Simulation summary

compound & system & functional & remark & result \\
\hline
vitreous Zn₂SiO₄ & reaction Zn-O + H2O → Zn-OH + H-O of one molecule with one Zn-O bond, at one 2.09 Å bond picked for a low product, with the attacked Zn bonded to 4 O, and the leaving O to 1 Si and 2 Zn at angles of 97° and 137° to the bond & r2SCAN+rVV10 & barely checked against measurements; a learned potential made the glass; probably about 0.2 eV too low, to judge by coupled cluster on molecules; the search is unsure in glasses with a metal; a higher saddle may lie on the way & ΔE‡ (relative to the separated gas molecule and glass) -0.39 eV; Ea (from the molecule's lowest state next to the bond) 0.72 eV \\
amorphous SiO₂ surface with an OH density of 4.1 nm⁻² & (cyclopentadienyl)indium adsorbed on a full inhibitor layer of (dimethylamino)trimethylsilane (bound by SiMe3(NMe2) + H* → SiC3H9* + C2H7N; 2.8 per nm²), 1.45 nm² cell, gas at 10 Pa & transition-state theory on HSE06-D3(BJ)//r2SCAN+rVV10 & not checked against measurements; one patch of a glass that a learned potential made; the slab has a lower form; with estimated vibrations & log10 of the equilibrium fractional coverage by the intact molecule at 250 °C, ignoring reactions -8.3 \\
amorphous Ga-Zn-O with Ga:Zn = 1:2 & O atom (bonded to 4 Zn at 1.92 to 2.05 Å), defect-free, quenched sample 1 & LAK on r2SCAN geometries & such values missed their lab check; a learned potential made the glass; the sign means little, as η is near 1 & ¹⁷O QCC (C_Q) 1.93 MHz \\
bare α-Al2O3(0001) & surface Al atom (bonded to 3 O and H; 0.4 Å above the adsorbate-free surface's top heavy atom) beside intact adsorbed SiH2I2, coverage 0.73 per nm² & HSE06 ΔSCF on r2SCAN+rVV10 geometries & its lab check passed, but had no case like this; at best metastable, as a reacted form is lower & Al 2p3/2 binding energy shift relative to the substrate peak 0.56 eV \\
amorphous-phase InGaZnO₄ & Zn atom (neighbours O at 1.86, 1.98 and 2.05 Å; nearest metal Ga at 2.76 Å; 1.9 Å from the defect) at an O vacancy (charge +1; the missing O was bonded to 2 Ga and 1 Zn; nearest metals Ga at 1.7 Å, Zn at 1.9 Å, In at 2.8 Å, Ga at 2.8 Å and In at 3.4 Å) & r²SCAN & a learned potential made the glass; this form is never the stable one in HSE06 & integrated s spin density within the atom's PAW sphere 0.027 electrons; spin-up minus spin-down p occupancy of the atom's PAW sphere 0.042 electrons; l = 2 spin population in the atom's PAW augmentation sphere 0.023 electrons \\
amorphous 3:1:2 indium-gallium-zinc oxide & 12 O atoms (those within 4 Å of the defect) at an O vacancy holding one H (charge -1; as H on metal; the missing O was bonded to 2 In, 1 Ga and 1 Zn; nearest metals Ga at 1.9 Å, Zn at 1.9 Å, In at 2.1 Å, In at 2.3 Å and In at 3.7 Å) & r²SCAN & not checked against measurements; a learned potential made the glass; metals trap two of the electrons, and in HSE06 such forms are almost never as stable as charge +1; without the cell's charged background, about 0.2 eV higher per unit of positive charge & mean O 1s binding energy shift in the initial-state approximation, relative to the same atoms without the defect -0.05 eV \\
gas-phase dissociative ionization e⁻ + Si(SiMe3)F3 → SiF3⁺ + SiMe3 + 2 e⁻ & - & ωB97M-V//ωB97X-D3(BJ) & not checked against measurements & thermochemical threshold Eth(0 K) 12.84 eV \\
amorphous 4:1:1 indium-gallium-zinc oxide & Ga atom (neighbours O at 1.87, 1.90, 1.92 and 2.01 Å; H at 1.78 Å; nearest metal Ga at 3.13 Å; 1.78 Å from the defect) at an O vacancy holding one H (charge -1; as H on metal; the missing O was bonded to 1 In and 2 Ga; nearest metals Zn at 1.7 Å, In at 1.8 Å, In at 2.3 Å, In at 2.4 Å and Ga at 3.5 Å) & r2SCAN ΔSCF & not checked against measurements; a learned potential made the glass; metals trap two of the electrons, and in HSE06 such forms are almost never as stable as charge +1; without the cell's charged background, about 0.2 eV higher per unit of positive charge & Ga 2p binding energy relative to the average for gallium in the defect-free film -0.09 eV \\
gaseous GeH2I2 & name: diiodogermane & r2SCAN-D4//ωB97X-D3(BJ) & not checked against measurements; probably a little low, as the bonds to iodine come out too short & VEA 0.50 eV; negative-ion vertical detachment energy 2.80 eV \\
surface step AlH(CH₃)₂Cl* + CoCl* → Al(CH₃)₂Cl* + CoHCl* on the Al/Co-terminated (110) face of CoAl & - & RPBE//rev-vdW-DF2 & this method puts whole depositions too far uphill; the program warned about an electronic state & reaction energy for separately adsorbed reactants and products -0.01 eV \\
4H-carborundum & point defect Ga_C, 4H polytype, hexagonal (h) C site, charge -1, no free-carrier scattering, 1e20 defects/cm³ & r2SCAN + T-matrix and Boltzmann transport & this method missed its lab check on dopants that give free carriers; the defect's scattering is probably a little low & mode-averaged phonon-defect scattering rate at 2 THz with only the interatomic force constants (IFCs) perturbed 0.13 ns⁻¹; mode-averaged phonon-defect scattering rate at 3 THz with only the interatomic force constants (IFCs) perturbed 0.68 ns⁻¹; mode-averaged phonon-defect scattering rate at 4 THz with only the interatomic force constants (IFCs) perturbed 2.3 ns⁻¹; mode-averaged phonon-defect scattering rate at 6 THz with only the interatomic force constants (IFCs) perturbed 18 ns⁻¹; mode-averaged phonon-defect scattering rate at 8 THz with only the interatomic force constants (IFCs) perturbed 160 ns⁻¹; mode-averaged phonon-defect scattering rate at 12 THz with only the interatomic force constants (IFCs) perturbed 98 ns⁻¹ \\
H-terminated Ge(100)-(2×1) with one H per dimer atom & reaction Ge-H* + AlMe3 → Ge-AlMe2* + CH4 (ligand exchange on a hydrogen-ended surface), 1.28 nm² cell & r2SCAN+rVV10 & - & formed Al-Ge bond length in the final state (FS) 2.47 Å \\
the Σ37 (743)[-111] symmetric tilt grain boundary in bcc Ta & - & GGA-PBEsol & not checked against measurements; the work of separation may be too high; may not be converged; may depend on the cell's size & interfacial work of separation 5.06 J m-2 \\
O vacancy near the interface of HfO₂/SiO₂ on Si(110) & 2.9 Å into the amorphous HfO2 from interface 2, the first interface of SiO2 with HfO2, at a site bonded to 4 Hf & r²SCAN & one site in one model; shallow levels aren't counted; the defect moves or rebonds away from this site; a lower structure may be missing & stable charge state throughout the Si band gap 2 e \\
P21/c ZrO₂ with 12.5% of the cations replaced by Ce & clamped to the polar phase's (001) plane at -2% biaxial strain, in its own lowest orientation, one quasi-random Zr28Ce4O64 cell & r2SCAN+rVV10 & the monoclinic phase is strongly distorted & ECN(Ce) 6.5; average first-shell bond length of Ce 2.249 Å; ECN(Zr) 6.6; average first-shell bond length of Zr 2.130 Å; ECN(O) 3.3; average first-shell bond length of O 2.143 Å \\
amorphous In-Ga-Zn oxide (In:Ga:Zn = 1:2:1) & H atom (neighbours In at 1.77 Å (which has 4 O), Ga at 1.95 Å (4 O); nearest O at 2.37 and 2.55 Å) at an O vacancy holding two H (charge 0; as two H on metals; the missing O was bonded to 3 In; nearest metals In at 2.1 Å, In at 2.1 Å, In at 2.1 Å, Ga at 3.2 Å and Zn at 3.7 Å) & HSE06 on r2SCAN geometries & such values missed their lab check, which had only other elements; a learned potential made the glass & NQCC C_Q for ²H 0.050 MHz; ηQ 0.50 \\